Calculated properties

ZnAu4Mg2 [C2/m]; DFT (r2SCAN); Au 5d contribution to N(E_F) in states per eV per Au atom: 0.071; Zn 3d contribution to N(E_F) in states per eV per Zn atom: 0.005
BaEuAl4O8 [Imm2]; r2SCAN shifted to the HSE06 gap; refractive index n_a at 589 nm: 1.72; index of refraction for b-polarized light (589 nm): 1.72; refractive index n in the crystallographic c direction at λ = 589 nm: 1.73